Calculated properties

When orthorhombic Cs2LiVO4 [Cmc21, orthorhombic] is calculated with DFT-PBEsol (remark: doubtful), the hole effective mass (harmonic mean over directions) is 4.293 m₀.